Simulation summary

[rev-vdW-DF2] hexagonal tin selenide (P63/mmc): longitudinal wave velocity of the polycrystalline aggregate = 3.538 km s⁻¹, speed of sound (shear waves, polycrystal) = 1.884 km s⁻¹, Debye temperature derived from elastic moduli = 207.1 K; vs measured: SnSe (Pnma): transverse speed of sound 1250 m/s (ultrasonic pulse echo); SnSe (orthorhombic distorted rock salt, Pnma): Debye temperature 188 K (300 K); SnSe (α, Pnma): longitudinal speed of sound 2717 m/s, or 2.717 km/s
[rigid-ion Morse (force field)] cubic SrZrO3 (Pm-3m): longitudinal wave velocity of the polycrystalline aggregate = 7.771 km s⁻¹, speed of sound (shear waves, polycrystal) = 4.390 km s⁻¹, Debye temperature derived from elastic moduli = 597.7 K